| crystal | symmetry | method | result | measured |
|---|---|---|---|---|
| La2ThBe3Si3 | P63/mcm | PBEsol | direction-averaged CLTE (PBEsol, full QHA, T = 300 K) 7.6 ppm/K; degree of compensation of positive thermal expansion by NTE modes at room temperature, calculated with PBEsol 0.0 % | - |
| orthorhombic Na3Y(BO3)2 | P2_12_12_1, No. 19 | PBEsol | direction-averaged CLTE (PBEsol, full QHA, T = 300 K) 9.0 ppm/K; PBEsol share of the thermal expansion from γ > 0 modes offset by γ < 0 modes at room temperature 23 % | - |
| tetragonal Nd2SbTe | P4/mmm, No. 123 | PBEsol | direction-averaged CLTE (PBEsol, full QHA, T = 300 K) 11.4 ppm/K | - |
| cubic La3Lu | Pm-3m, No. 221 | PBEsol | direction-averaged CLTE (PBEsol, full QHA, T = 300 K) 9.5 ppm/K; degree of compensation of positive thermal expansion by NTE modes at room temperature, calculated with PBEsol 2 % | - |
| cubic Pa3P4 | I-43d, No. 220 | PBEsol | direction-averaged CLTE (PBEsol, full QHA, T = 300 K) 7.6 ppm/K; degree of compensation of positive thermal expansion by NTE modes at room temperature, calculated with PBEsol 0.0 % | - |
| skutterudite ThPt4Ge12 | - | PBEsol | direction-averaged CLTE (PBEsol, full QHA, T = 300 K) 10.3 ppm/K; degree of compensation of positive thermal expansion by NTE modes at room temperature, calculated with PBEsol 0.0 % | - |
| cubic Lu4PdGa12 | Im-3m, No. 229 | PBEsol | direction-averaged CLTE (PBEsol, full QHA, T = 300 K) 17.1 ppm/K; degree of compensation of positive thermal expansion by NTE modes at room temperature, calculated with PBEsol 0.0 % | - |
| orthorhombic BaSi (barium monosilicide) | Cmcm, No. 63 | PBEsol | direction-averaged CLTE (PBEsol, full QHA, T = 300 K) 13.8 ppm/K; degree of compensation of positive thermal expansion by NTE modes at room temperature, calculated with PBEsol 4 % | - |
| SrAlSi | P-6m2 | PBEsol, fully quasi-harmonic | direction-averaged CLTE (PBEsol, full QHA, T = 300 K) 15.0 ppm/K | - |
| cubic Os3Ge7 | Im-3m, No. 229 | PBEsol | direction-averaged CLTE (PBEsol, full QHA, T = 300 K) 8.5 ppm/K; degree of compensation of positive thermal expansion by NTE modes at room temperature, calculated with PBEsol 0.0 %; PBEsol thermal expansion mismatch with 8 × 10⁻⁶/K (average linear coefficient from 300 to 1000 K) 0.5 ppm/K | - |
| tetragonal YRu2P2 | I4/mmm, No. 139 | PBEsol | direction-averaged CLTE (PBEsol, full QHA, T = 300 K) 9.2 ppm/K; degree of compensation of positive thermal expansion by NTE modes at room temperature, calculated with PBEsol 0.0 % | - |
| beta-beryllium oxide | - | PBEsol, fully quasi-harmonic | direction-averaged CLTE (PBEsol, full QHA, T = 300 K) 4.7 ppm/K | BeO (P63mc): linear thermal expansion coefficient 9 10⁻⁶/K (mean value) |
| MgSc2S4 | Fd-3m | PBEsol | direction-averaged CLTE (PBEsol, full QHA, T = 300 K) 7.4 ppm/K; degree of compensation of positive thermal expansion by NTE modes at room temperature, calculated with PBEsol 17 % | - |
| rhombohedral DyThN2 | R-3m, No. 166 | PBEsol | direction-averaged CLTE (PBEsol, full QHA, T = 300 K) 7.3 ppm/K; absolute value of the mean linear thermal expansion coefficient at room temperature (PBEsol) 7.1 ppm/K | - |
| Y2Au2Pb | P42/mnm | PBEsol | direction-averaged CLTE (PBEsol, full QHA, T = 300 K) 16.9 ppm/K; degree of compensation of positive thermal expansion by NTE modes at room temperature, calculated with PBEsol 0.0 %; PBEsol thermal expansion mismatch with 21 × 10⁻⁶/K (average linear coefficient at room temperature) 5.9 ppm/K | - |
| BaSi8 | R-3m | PBEsol | direction-averaged CLTE (PBEsol, full QHA, T = 300 K) 4.1 ppm/K; degree of compensation of positive thermal expansion by NTE modes at room temperature, calculated with PBEsol 18 % | - |
| tetragonal BaOsPF | P4/nmm, No. 129 | PBEsol, fully quasi-harmonic | direction-averaged CLTE (PBEsol, full QHA, T = 300 K) 10.2 ppm/K | - |